{"formula": "Na3SbO4", "sg": "P2/c, monoclinic", "xc": "DFT-r2SCAN", "density [g/cm³]": 4.36, "energy above competing phases [meV/atom]": -95, "cohesive energy [eV/atom]": 3.97}
{"formula": "Te", "sg": "Pm-3m, cubic", "xc": "r2SCAN+rVV10", "density [g/cm³]": 6.64, "cohesive energy [eV/atom]": 2.44, "states at Fermi level [per eV per atom]": 0.541, "observed": "Te (P3121): cohesive energy = 47 kcal/mol; Te (hexagonal-rhombohedral, metallic, P3121): density = 6.24 g/cm³"}
{"formula": "silver lead fluoride (AgPbF)", "sg": "F-43m, cubic", "xc": "DFT-r2SCAN", "density [g/cm³]": 8.98, "energy above competing phases [meV/atom]": 614, "cohesive energy [eV/atom]": 2.85, "states at Fermi level [per eV per atom]": 0.19}
{"formula": "Nb2O5", "sg": "Cm", "xc": "DFT-PBEsol", "density [g/cm³]": 4.32, "observed": "Nb2O5 (phase not stated): density = 4.47 g/cm³ (theoretical (fully dense))"}
{"formula": "alpha-Bi2O5Se", "sg": "Aem2, orthorhombic", "xc": "DFT-r2SCAN", "density [g/cm³]": 7.40, "energy above competing phases [meV/atom]": -53, "cohesive energy [eV/atom]": 3.86}
{"formula": "SrPF7", "sg": "P2_1/m, monoclinic", "xc": "DFT-r2SCAN", "density [g/cm³]": 3.42, "cohesive energy [eV/atom]": 4.58}
{"formula": "Ti2Nb2Hg", "sg": "I4/mmm", "xc": "r2SCAN+rVV10", "density [g/cm³]": 9.05, "energy above competing phases [meV/atom]": -11, "cohesive energy [eV/atom]": 4.93, "states at Fermi level [per eV per atom]": 0.95}
{"formula": "calcium gallium arsenide (CaGa2As2)", "sg": "R-3m, rhombohedral", "xc": "r2SCAN+rVV10", "density [g/cm³]": 4.83, "energy above competing phases [meV/atom]": -22, "cohesive energy [eV/atom]": 3.65, "observed": "CaGa2As2 (trigonal): density = 4.793 g/cm³ (200 K, calculated from X-ray cell)"}
{"formula": "CuZn2GaTe4", "sg": "I-42m", "xc": "DFT-r2SCAN", "density [g/cm³]": 5.76, "energy above competing phases [meV/atom]": 5, "cohesive energy [eV/atom]": 2.80}
{"formula": "LiBeBN2", "sg": "Cm", "xc": "DFT-r2SCAN", "density [g/cm³]": 2.05, "energy above competing phases [meV/atom]": 68, "cohesive energy [eV/atom]": 5.32}
{"formula": "Ti2NbSn intermetallic", "sg": "Fm-3m, cubic", "xc": "DFT-r2SCAN", "density [g/cm³]": 7.16, "energy above competing phases [meV/atom]": 65, "cohesive energy [eV/atom]": 5.06, "states at Fermi level [per eV per atom]": 0.84}
{"formula": "cesium tin fluoride (CsSnF3)", "sg": "Pnma, orthorhombic", "xc": "DFT-r2SCAN", "density [g/cm³]": 4.58, "energy above competing phases [meV/atom]": 10, "cohesive energy [eV/atom]": 4.02}